{"formula": "TaTiNb₄Si₄", "sg": "#83", "case": "+1% biaxial strain in the (001) plane, other dimensions held", "xc": "hybrid DFT (HSE06)", "average DOS within approximately ±0.2 eV of the Fermi level [states/eV per atom]": 0.407, "strain energy Es [meV per atom]": 4.970, "average in-plane stress (tensile positive) [GPa]": 4.922}
{"formula": "PdNiTe4", "sg": "P2/m", "case": "+2.25% shear strain between [001] and [010]", "xc": "rVV10", "average DOS within approximately ±0.2 eV of the Fermi level [states/eV per atom]": 0.525, "strain energy Es [meV per atom]": 1.452, "τ [GPa]": 0.820}
{"formula": "MgZr3", "sg": "Pmm2", "xc": "LDA (VWN)", "remark": "doubtful: the average over energy may be far from the value at the Fermi level itself, and can even change the other way", "average DOS within approximately ±0.2 eV of the Fermi level [states/eV per atom]": 1.179}
{"formula": "TaAu", "sg": "#129", "case": "+2.4% uniaxial strain along [100], other dimensions held", "xc": "DFT-PBEsol", "average DOS within approximately ±0.2 eV of the Fermi level [states/eV per atom]": 0.760, "mean magnitude of the group velocity on the Fermi surface [10⁵ m/s]": 5.166, "strain energy Es [meV per atom]": 8.887, "axial stress under uniaxial loading (tensile positive) [GPa]": 6.159}
{"formula": "HfNb3C4", "sg": "Cmmm", "xc": "DFT (r2SCAN)", "average DOS within approximately ±0.2 eV of the Fermi level [states/eV per atom]": 0.340}
{"formula": "CdAu₂Al", "sg": "#123", "xc": "DFT-PBEsol", "average DOS within approximately ±0.2 eV of the Fermi level [states/eV per atom]": 0.252, "mean magnitude of the group velocity on the Fermi surface [10⁵ m/s]": 11.57, "G_Hill [GPa]": 19.40, "modulus of elasticity (Hill average) [GPa]": 55.32, "c11 [GPa]": 134.3, "c12 [GPa]": 123.8}
{"formula": "CaAuAs", "sg": "#187", "xc": "mBEEF", "average DOS within approximately ±0.2 eV of the Fermi level [states/eV per atom]": 0.241, "mean magnitude of the group velocity on the Fermi surface [10⁵ m/s]": 4.554}
{"formula": "La2MnO4", "sg": "I4/mmm", "xc": "DFT (LDA)", "remark": "not the ground state", "average DOS within approximately ±0.2 eV of the Fermi level [states/eV per atom]": 0.427, "spin polarization ratio near the Fermi energy [%]": -75.97, "maximum atom-resolved spin moment [μ_B]": 3.283}
{"formula": "WReS₃Te", "sg": "#156", "case": "+3.38% shear strain between [0001] and [1-100]", "xc": "rVV10", "average DOS within approximately ±0.2 eV of the Fermi level [states/eV per atom]": 0.396, "strain energy Es [meV per atom]": 0.805, "τ [GPa]": 0.338}
{"formula": "Mo₃Ru", "sg": "#123", "xc": "HSE12s+SOC", "average DOS within approximately ±0.2 eV of the Fermi level [states/eV per atom]": 0.964, "mean magnitude of the group velocity on the Fermi surface [10⁵ m/s]": 3.956}
{"formula": "Au₂Al", "sg": "#140", "xc": "DFT (LDA)", "remark": "doubtful", "average DOS within approximately ±0.2 eV of the Fermi level [states/eV per atom]": 0.210}
{"formula": "LaLu₂In₃", "sg": "#123", "xc": "DFT (LDA)", "average DOS within approximately ±0.2 eV of the Fermi level [states/eV per atom]": 0.602}
{"formula": "Ni2B", "sg": "C2/m", "xc": "DFT (r2SCAN)", "average DOS within approximately ±0.2 eV of the Fermi level [states/eV per atom]": 0.445, "ħω_p (directional average) [eV]": 4.674, "direction-averaged resistivity scaling figure of merit (ρ0λ) [10⁻¹⁶ Ω m²]": 9.633}
{"formula": "Ir₂ZnSi", "sg": "#123", "xc": "hybrid DFT (HSE06)", "average DOS within approximately ±0.2 eV of the Fermi level [states/eV per atom]": 0.262, "G_Hill [GPa]": 96.25, "modulus of elasticity (Hill average) [GPa]": 254.0, "c11 [GPa]": 470.1, "c12 [GPa]": 125.3, "c13 [GPa]": 179.1}
{"formula": "LaYSiSe", "sg": "#160", "case": "on the lattice of LaYGeSe", "xc": "DFT (LDA)", "average DOS within approximately ±0.2 eV of the Fermi level [states/eV per atom]": 0.293, "mean magnitude of the group velocity on the Fermi surface [10⁵ m/s]": 3.946}
{"formula": "CsCl-type FeV", "experimental value": "ordered moment = 1.14 μB (CsCl type, ordered, for Fe, approximate, derived from sublattice moments of 80% ordered sample)", "xc": "DFT-PBEsol", "average DOS within approximately ±0.2 eV of the Fermi level [states/eV per atom]": 1.351, "mean magnitude of the group velocity on the Fermi surface [10⁵ m/s]": 2.820, "spin polarization ratio near the Fermi energy [%]": 61.61, "maximum atom-resolved spin moment [μ_B]": 0.924}
{"formula": "Hf₃Ru₂Fe", "sg": "#123", "xc": "WC", "average DOS within approximately ±0.2 eV of the Fermi level [states/eV per atom]": 0.322, "spin polarization ratio near the Fermi energy [%]": 33.42, "maximum atom-resolved spin moment [μ_B]": 0.412}
{"formula": "Rb₂NaCaF₆", "sg": "#225", "case": "at 9 GPa", "xc": "hybrid DFT (HSE06)", "remark": "doubtful: a missing or small moment may come from starting with too little spin, or none", "average DOS within approximately ±0.2 eV of the Fermi level [states/eV per atom]": 1.244}
{"formula": "ScHfB₄", "sg": "#71", "xc": "hybrid DFT (HSE06)", "average DOS within approximately ±0.2 eV of the Fermi level [states/eV per atom]": 0.155}
{"formula": "Ca₂Cu₂SiGe", "sg": "#187", "xc": "WC", "average DOS within approximately ±0.2 eV of the Fermi level [states/eV per atom]": 0.796}
{"formula": "Ni3Pd", "sg": "Pm-3m", "case": "on the lattice of Ni3Fe", "xc": "hybrid DFT (HSE06)", "average DOS within approximately ±0.2 eV of the Fermi level [states/eV per atom]": 0.398, "spin polarization ratio near the Fermi energy [%]": -41.14, "maximum atom-resolved spin moment [μ_B]": 0.903}
{"formula": "TiIrCoAl", "sg": "#216", "case": "on the lattice of HfIrCoAl", "xc": "DFT (r2SCAN)", "average DOS within approximately ±0.2 eV of the Fermi level [states/eV per atom]": 0.294, "mean magnitude of the group velocity on the Fermi surface [10⁵ m/s]": 4.451, "spin polarization ratio near the Fermi energy [%]": 98.66, "maximum atom-resolved spin moment [μ_B]": 1.440}
{"formula": "ScPt₅Si", "sg": "#123", "xc": "MS-PBEl", "average DOS within approximately ±0.2 eV of the Fermi level [states/eV per atom]": 0.374}
{"formula": "SnPbGe₂Te₆", "sg": "#149", "case": "-0.5% biaxial strain in the (0001) plane", "xc": "rVV10", "average DOS within approximately ±0.2 eV of the Fermi level [states/eV per atom]": 0.465, "strain energy Es [meV per atom]": 0.282, "average in-plane stress (tensile positive) [GPa]": -0.296}
{"formula": "TaW3Ni2", "sg": "Fmm2", "xc": "HISS", "average DOS within approximately ±0.2 eV of the Fermi level [states/eV per atom]": 0.519}
{"formula": "RhSn₂", "sg": "#140", "xc": "r2SCAN+rVV10", "average DOS within approximately ±0.2 eV of the Fermi level [states/eV per atom]": 0.360}
{"formula": "Hf₂ZrAgN", "sg": "#123", "xc": "optB88-vdW", "average DOS within approximately ±0.2 eV of the Fermi level [states/eV per atom]": 0.498}
{"formula": "NbTi2SiC4", "sg": "P3m1", "xc": "WC", "average DOS within approximately ±0.2 eV of the Fermi level [states/eV per atom]": 0.327}
{"formula": "Ta₂Ni", "sg": "#69", "xc": "DFT (LDA)", "average DOS within approximately ±0.2 eV of the Fermi level [states/eV per atom]": 0.786, "mean magnitude of the group velocity on the Fermi surface [10⁵ m/s]": 4.414}
{"formula": "Cu₂Zn₄AlSi", "sg": "#187", "xc": "DFT (LDA)", "average DOS within approximately ±0.2 eV of the Fermi level [states/eV per atom]": 0.280}
{"formula": "TaAl", "sg": "#63", "xc": "DFT (LDA)", "average DOS within approximately ±0.2 eV of the Fermi level [states/eV per atom]": 0.468, "mean magnitude of the group velocity on the Fermi surface [10⁵ m/s]": 5.088}
{"formula": "L10 CoPd", "experimental value": "CoPd (phase not stated): ordered moment = 2 μB (for Co, neutron diffraction)", "xc": "DFT (r2SCAN)", "average DOS within approximately ±0.2 eV of the Fermi level [states/eV per atom]": 0.789, "mean magnitude of the group velocity on the Fermi surface [10⁵ m/s]": 4.250, "spin polarization ratio near the Fermi energy [%]": -65.32, "maximum atom-resolved spin moment [μ_B]": 2.146}